Compound, Symmetry, Case, Theory, Remark, Result, observed
NOSb, I212121, -, r2SCAN+D3(BJ), -, theoretical smallest valence-to-conduction band gap at the same k-point 2.090 eV, -
BaCd2K2Se4, C2/m, -, HSE, -, theoretical smallest valence-to-conduction band gap at the same k-point 2.270 eV, -
rock-salt CdS, Fm-3m, -, GGA-PBEsol, doubtful: the gap is so narrow that the bands may be crossed or inverted, theoretical smallest valence-to-conduction band gap at the same k-point 1.783 eV, CdS (P63mc): band gap = 2.42 eV (bulk)
Bi2CN2O2, P-3m1, -, HSEsol, -, theoretical smallest valence-to-conduction band gap at the same k-point 3.196 eV; median optical transition energy 6.389 eV, -
Br2CaH4O2, C2/m, -, HSE, -, theoretical smallest valence-to-conduction band gap at the same k-point 6.251 eV, -
Ga6PAs5, R3, -, HSE, -, theoretical smallest valence-to-conduction band gap at the same k-point 1.551 eV; median optical transition energy 4.885 eV, -
C2H6Zn, P21/c, at a pressure of 2 GPa, mTASK, -, theoretical smallest valence-to-conduction band gap at the same k-point 6.573 eV, -
GeH4I3N, R3, -, HSE06+D3, doubtful: two programs disagree under rev-vdW-DF2, theoretical smallest valence-to-conduction band gap at the same k-point 2.241 eV, -
As3Br2NaO4, Amm2, fixed NaSb3O4Br2 cell, HSE, -, theoretical smallest valence-to-conduction band gap at the same k-point 1.943 eV, -
C8H6O2, P21/c, -, TPSSh, -, theoretical smallest valence-to-conduction band gap at the same k-point 3.537 eV, -
AuCsO8S2, P-1, -, HSE, -, theoretical smallest valence-to-conduction band gap at the same k-point 3.714 eV, -
CdCu2HfSe2Te2, Fmm2, -, HSE, -, theoretical smallest valence-to-conduction band gap at the same k-point 1.694 eV, -
ordered Cd0.5Zn0.5Se0.75Te0.25, C2, "(001) biaxial strain, ε = -0.5%", HSE, -, theoretical smallest valence-to-conduction band gap at the same k-point 1.743 eV; strain energy 0.426 meV/atom; half-trace of the in-plane stress tensor (compression negative) -0.374 GPa, -
InAl2P2Sb, Imm2, -, HSE, -, theoretical smallest valence-to-conduction band gap at the same k-point 1.266 eV, -
W2Mo2Se3Te5, Cm, at 2 GPa, GW (G0W0 from r2SCAN), -, theoretical smallest valence-to-conduction band gap at the same k-point 1.377 eV, -
H2La2STe, P-3m1, +1% strain applied along the [1-100] axis, DD-RSH-CAM, -, theoretical smallest valence-to-conduction band gap at the same k-point 2.593 eV, -